First-principles data

When the reaction MoOCl4 → MoOCl3* + Cl* on amorphous HfO<sub>2</sub> with 6.7×10¹⁴ OH/cm² (supercell area 1.19 nm², p<sub>gas</sub> = 10 Pa) is calculated with transition-state theory on r2SCAN+rVV10 (remark: this method missed its lab check on sticking probabilities; a lower path may exist; a proton moves first, over the path's highest saddle; one patch of a glass that a learned potential made; other bonds change too), the log10 of the backward rate constant (s⁻¹) at 250 °C is 5.4 and the decadic logarithm of the reaction probability per incident molecule at 250 °C is -1.5.